Computed values

formula, system, functional, remark, isotropic hf interaction constant a of ⁶⁹Ga [MHz], ⁶⁹Ga anisotropic hyperfine parameter b (A∥ = a + 2b) [MHz]
GaN, "complex of a Ga-site vacancy and Sn incorporated on the Ga sublattice (VGa–SnGa), charge 0, spin 1, about Cs symmetry, nucleus: Ga with 4 N at 1.93 to 1.95 Å, 1.93 Å from the atom with the most spin, mean of 2 alike", DD-PBE0 on HSE06 geometries, the isotropic part lacks core polarization, -50.4, 0.46